Computed values

## a-SiO2 terminated by OH at an areal density of 4.1 nm⁻², band of the antisymmetric Si-C stretch of CH3 bonded to Si (mixed with the rock of CH3 bonded to Si; skeletal bend at Si bonded to two C, N and O; one mode per cell) at the reacting site after the step O-H* + SiMe3(NEt2) → O-SiMe2(NEt2)* + CH4, in-plane cell area of 1.5 nm²
PBEsol results
remark: not checked against measurements; one small patch, and a learned potential made the glass; the product may have lower forms
IR intensity per cell with the field normal to the surface: 0.5 km/mol